Calculated properties

With PW91, we obtain for LaRu$_3$Si$_2$ (#191) (initialized in the P63/mcm phase) (remark: doubtful: it includes the strain energy of another functional's geometry) a total-energy difference E − E_P6/mmm of 1.14 meV/atom. With SCAN, we obtain for SnSb (F-43m) (remark: doubtful) a total-energy difference E − E_P6/mmm of 147.5 meV/atom.